Computed values

Within LAK on r2SCAN geometries, an O atom (bonded to 1 In and 2 Ga; to 1 In, 2 Ga and 1 Zn without the defect; 3.49 Å from the defect) at an O vacancy (charge +2; the missing O was bonded to 2 In and 1 Ga; nearest metals In at 2.5 Å, Ga at 3.0 Å, In at 3.0 Å, Zn at 3.1 Å and In at 3.3 Å) in a-InGaZnO4 at a low density of 5.53 g/cm³ (remark: such values missed their lab check; a learned potential made the glass) is found to have a ¹⁷O quadrupolar coupling constant C_Q of 3.46 MHz.

Within DFT (r2SCAN), InP (indium(III) phosphide) (F-43m) (stretched along [221], otherwise unconstrained) is found to have a [1-10] lateral strain at a longitudinal tensile strain of 1% of -0.1 %, a [1-10] lateral strain at a longitudinal tensile strain of 2.5% of -0.1 %, a [1-10] lateral strain at a longitudinal tensile strain of 5% of -0.3 %, a [1-10] lateral strain at a longitudinal tensile strain of 7.5% of -0.3 %, a [1-10] lateral strain at a longitudinal tensile strain of 10% of -0.4 % and a [1-10] lateral strain at a longitudinal tensile strain of 12.5% of -0.3 %.